Simulation summary

* Mo [Im-3m, no. 229], atomic S_ads on the (110) face, stepped (5 4 -1) surface without reconstruction, 11.5 Å terraces, step edges parallel to [1-11], S atoms 8.1 Å apart along the step, each bound at the step to 2 terrace and 1 step-bottom Mo atoms: PBEsol (remark: not checked against measurements; on a coarse k-mesh; may be a saddle) E − E(most stable step site) 0.21 eV